a-SiO2 with a surface OH coverage of 4.1 per nm², reaction O-[C8H11O2Si]* + MoCl5 → O-MoCl4* + [C8H11O2Si]Cl at a full inhibitor layer of trimethoxy(phenyl)silane (bound by SiPh(OMe)3 + H* → SiC8H11O2* + CH4O; 2.1 per nm²), less one molecule per cell,, slab cell with a surface area of 1.45 nm² by rev-vdW-DF2//r²SCAN+rVV10 (remark: not checked against measurements; one patch of a glass that a learned potential made; the reference layer relaxed to a lower form; the slab has a lower form) -> apparent activation energy relative to the separated reactants 1.37 eV, surface reaction barrier starting from the adsorbed state 2.36 eV, ΔE_rxn (separated reactants → adsorbed products) 0.11 eV, reaction energy from the separated reactants to the separated products 0.41 eV
bare W(110), reaction AlMe2(OiPr) → AlC4H10O* + CH3* (AlMe2(OiPr) = isopropoxodimethylaluminium) at a full inhibitor layer of bis(dimethylamino)dimethylsilane (bound by SiMe2(NMe2)2 → SiC4H12N* + C2H6N*; 1.3 per nm²), less one molecule per cell,, 1.48 nm² cell by rev-vdW-DF2//r²SCAN+rVV10 (remark: not checked against measurements) -> apparent activation energy relative to the separated reactants -2.31 eV, surface reaction barrier starting from the adsorbed state 0.02 eV, TS energy on the inhibited surface relative to that on the uninhibited surface, each at its best site 0.24 eV, ΔE_rxn (separated reactants → adsorbed products) -2.62 eV